DFT results

Formula	Space group	System	Theory	Result
FeIr$_3$	No. 123	+2.25% biaxial strain parallel to (001), zero out-of-plane strain	DFT (PBEsol)	density of states within about 0.4 eV of the Fermi energy 1.118 states/eV per atom; maximum zone-centre vibrational frequency of the computational cell 213.8 cm^-1; maximum local spin moment 2.581 μ_B; strain-induced change in total energy 28.42 meV per atom; avg. in-plane stress (+ = tension) 14.17 GPa
InNiBi	No. 216	-	HSE06 hybrid DFT	density of states within about 0.4 eV of the Fermi energy 0.379 states/eV per atom; maximum zone-centre vibrational frequency of the computational cell 155.9 cm^-1
CoRhAg$_2$Te$_8$	No. 12	-	AM05	density of states within about 0.4 eV of the Fermi energy 0.456 states/eV per atom
W3Co	Pm-3n	-	r2SCAN meta-GGA	density of states within about 0.4 eV of the Fermi energy 0.753 states/eV per atom; electron spin polarization in an energy window around E$_F$ -20.60 %; maximum zone-centre vibrational frequency of the computational cell 265.0 cm^-1; maximum local spin moment 1.683 μ_B
Sn$_3$VS$_7$Te	No. 156	lattice fixed to that of Sn$_3$ZrS$_7$Te	rVV10	density of states within about 0.4 eV of the Fermi energy 0.282 states/eV per atom; electron spin polarization in an energy window around E$_F$ 59.04 %; maximum local spin moment 1.352 μ_B
Ba$_4$Pt$_2$ZnCuSb$_4$	No. 44	-3% strain applied along the [001] axis	BEEF-vdW	density of states within about 0.4 eV of the Fermi energy 0.255 states/eV per atom; strain-induced change in total energy 6.909 meV per atom; stress along the uniaxial loading direction (positive for tension) -2.436 GPa
ordered Sr$_{1.5}$Ca$_{0.5}$Pt$_2$Ga	No. 5	-	r2SCAN+SOC	density of states within about 0.4 eV of the Fermi energy 0.408 states/eV per atom; mixing energy relative to Ca$_2$Pt$_2$Ga and Sr$_2$Pt$_2$Ga in the Immm structure 7.929 meV per atom
TiVO$_4$	No. 30	-	MVS	density of states within about 0.4 eV of the Fermi energy 0.398 states/eV per atom; electron spin polarization in an energy window around E$_F$ 99.82 %; maximum local spin moment 1.017 μ_B
Ti$_2$Pd	No. 69	-	HSE06 hybrid DFT	density of states within about 0.4 eV of the Fermi energy 0.502 states/eV per atom; maximum zone-centre vibrational frequency of the computational cell 336.5 cm^-1
Cd$_3$Sn$_3$Bi$_2$AsSb$_3$	No. 8	-	r2SCAN+SOC	density of states within about 0.4 eV of the Fermi energy 0.205 states/eV per atom
Pb$_2$Sn$_3$HgTe$_6$	No. 8	-	r2SCAN meta-GGA	density of states within about 0.4 eV of the Fermi energy 0.283 states/eV per atom
SnSO	No. 18	lattice fixed to that of PbSO	optB86b-vdW	density of states within about 0.4 eV of the Fermi energy 0.084 states/eV per atom